First-principles data

- ScIn2S4 [Imma]: r2SCAN net spin moment 0.00 Bohr magnetons per atom
- Ba4BiSbO [I4mm]: r²SCAN+rVV10 net spin moment 0.00 Bohr magnetons per atom
- Pd2InSn2 [P4/mbm]: r2SCAN net spin moment 0.00 Bohr magnetons per atom
- Zn2PI [Pna2_1]: r2SCAN net spin moment 0.00 Bohr magnetons per atom
- Ga2V4O9 [P-3c1]: r²SCAN+rVV10 net spin moment 0.00 Bohr magnetons per atom
- Cd2SiO5 [Imm2]: r2SCAN net spin moment 0.00 Bohr magnetons per atom
- Sc12Ni6Al [Im-3]: r2SCAN (remark: the magnetic order is undecided) net spin moment 0.11 Bohr magnetons per atom
- Ti3Ni4P4 [Immm]: r2SCAN net spin moment 0.00 Bohr magnetons per atom
- AgCuAl2S4 [I-42m]: HSE06 net spin moment 0.00 Bohr magnetons per atom
- ZrIrSn [P-62m]: r2SCAN net spin moment 0.00 Bohr magnetons per atom
- Mg4Ta6O19 [I23]: r²SCAN+rVV10 net spin moment 0.00 Bohr magnetons per atom
- MgO (magnesium oxide) [F-43m]: r2SCAN net spin moment 0.00 Bohr magnetons per atom